First-principles data

With B2GP-PLYP-D3(BJ)//ωB97X-D3(BJ), we obtain for the gas-phase dissociative ionization e⁻ + ZrCl3(Me-amd) → ZrCl3 + Me-amd⁺ (rearranged) + 2 e⁻ (Me-amd: N,N'-dimethylacetamidinato) (remark: not checked against measurements) a thermochemical threshold energy at 0 K of 13.10 eV.
With B2GP-PLYP-D3(BJ)//ωB97X-D3(BJ), we obtain for the gas-phase dissociative ionization e⁻ + SnBrI → SnI + Br⁺ + 2 e⁻ (remark: not checked against measurements) a thermochemical threshold energy at 0 K of 14.97 eV.
Calculations on the dissociation of an isolated Mo(O)H molecule into MoO and H⁻ upon capture of a free electron with ωB97M-V//ωB97X-D3(BJ) (remark: not checked against measurements) yield a thermochemical threshold energy at 0 K of 2.24 eV.
Calculations on the gas-phase dissociative electron attachment e⁻ + WF5(SMe) → WF5 + SMe⁻ with ωB97M-V//ωB97X-D3(BJ) (remark: not checked against measurements; far from the other functionals) yield a thermochemical threshold energy at 0 K of 0.33 eV.
With PBE0-D3(BJ)//ωB97X-D3(BJ), we obtain for the gas-phase ion-pair formation e⁻ + Ge(iPr)Cl3 → GeCl3⁻ + iPr⁺ + e⁻ (remark: not checked against measurements) a thermochemical threshold energy at 0 K of 6.65 eV.
Calculations on the gas-phase dissociative ionization e⁻ + Se(iPr)2 → Se(iPr) + iPr⁺ + 2 e⁻ with PBE0-D3(BJ)//ωB97X-D3(BJ) (remark: not checked against measurements) yield a thermochemical threshold energy at 0 K of 9.83 eV.
With PBE0-D3(BJ)//ωB97X-D3(BJ), we obtain for the gas-phase ion-pair formation e⁻ + GaMeF2 → GaMeF⁺ + F⁻ + e⁻ (remark: not checked against measurements) a thermochemical threshold energy at 0 K of 9.40 eV.
Calculations on the gas-phase dissociative ionization e⁻ + SnMe(OMe)2 → SnMe(OMe)⁺ + OCH3 + 2 e⁻ with ωB97M-V//ωB97X-D3(BJ) (remark: not checked against measurements) yield a thermochemical threshold energy at 0 K of 9.85 eV.